First-principles data

DFT-PBEsol predicts that MgScZn4 (Pmmm) has a frequency of the lowest Γ-point optical mode (negative values denote imaginary frequencies) of 80.68 cm-1.

r2SCAN+D3(BJ) predicts that Ta2CSe2 (R-3m) has a frequency of the lowest Γ-point optical mode (negative values denote imaginary frequencies) of 101.7 cm-1.

DFT-PBEsol gives Sr2Ag2AsPO8 (Amm2) a frequency of the lowest Γ-point optical mode (negative values denote imaginary frequencies) of 35.95 cm-1, an average ε∞ of 3.671 and a long-wavelength refractive index n∞ averaged over polarisation directions of 1.916.

DFT-PBEsol predicts that ZrNi2Si2 (I4/mmm) (-1.2% isotropic strain within the (001) plane) has a frequency of the lowest Γ-point optical mode (negative values denote imaginary frequencies) of 178.3 cm-1.